AuPbAs in P213 was studied in r2SCAN meta-GGA, where its bulk modulus equals 73 GPa.
Sr3Al2Cd4 in C2/m (on the lattice of Sr3Al2Sn4) was studied in GGA-PBEsol, where its bulk modulus equals 33 GPa.
Within PET-OMat-S (machine-learned potential), LuCo in Pm-3m, No. 221 is found to have a bulk modulus of 99 GPa.
Within MACE-MPA-0 (machine-learned potential), Th2ZrO6 in P-3m1, No. 164 is found to have a bulk modulus of 207 GPa.
Within r2SCAN meta-GGA, Cu2CdGeS3Se in Cm is found to have a bulk modulus of 74 GPa.
TaNb2W4Ru in R-3m, No. 166 was studied in HSE06 hybrid DFT, where its bulk modulus equals 275 GPa.
Within HSE06 hybrid DFT, AgAl2Se4 in P-42m is found to have a bulk modulus of 36 GPa.
Within MACE-MPA-0 (machine-learned potential), ScZrP2 in Fd-3m is found to have a bulk modulus of 110 GPa.
Within PET-OMat-S (machine-learned potential), Hf3PdCoPtAl3 in P-6, No. 174 is found to have a bulk modulus of 141 GPa.
HfNb2Cu in P4/mmm was studied in r2SCAN meta-GGA, where its bulk modulus equals 151 GPa.
Within HSE06 hybrid DFT, TiMo in Pmmn, No. 59 is found to have a bulk modulus of 187 GPa.
Sc5YN6 in P4/mmm was studied in GGA-PBEsol, where its bulk modulus equals 200 GPa.
Within r2SCAN+rVV10, C4H5NO4S in P-1, No. 2 is found to have a bulk modulus of 14 GPa.
CaAg2S2 in P-3m1, No. 164 was studied in PET-MAD-S 1.6 (machine-learned potential), where its bulk modulus equals 61 GPa.
Re2CrMn3 in R-3m, No. 166 was studied in HSE06 hybrid DFT, where its bulk modulus equals 369 GPa.
Y2CI2 in P-3m1, No. 164 was studied in BEEF-vdW, where its bulk modulus equals 28 GPa.
Hf2TaTe6 in C2/m, No. 12 was studied in rVV10, where its bulk modulus equals 30 GPa.
Fe7InAl4 in P-3m1, No. 164 was studied in MACE-MPA-0 (machine-learned potential), where its bulk modulus equals 146 GPa.
K2MgZrSe3S in C2/m, No. 12 (C2/m ordering, 50% unlike pairs) was studied in PET-OMat-S (machine-learned potential), where its bulk modulus equals 39 GPa.
Within DFT-LDA, Cd4S2SeTe in P3m1 is found to have a bulk modulus of 56 GPa.
Within DFT-LDA, Li7Ni2 in P-31m is found to have a bulk modulus of 39 GPa.
Within GGA-PBEsol, Li4RhO4 in I4/m, No. 87 is found to have a bulk modulus of 62 GPa.
PtZn in Pmmn, No. 59 (lattice fixed to that of PtAg) was studied in GGA-PBEsol, where its bulk modulus equals 108 GPa.
Ti10Si6C in P-31m, No. 162 was studied in PET-OMat-S (machine-learned potential), where its bulk modulus equals 149 GPa.